Crystal & Space group & System & Functional & Result \\
\hline
HfSiC$_2$ & No. 156 & - & WC & calculated minimum direct band gap 1.291 eV \\
PdTeSe & No. 156 & (11-20) facet, 3.9 Å thick film & PBEsol & γ$_{surf}$ 0.57 J/m² \\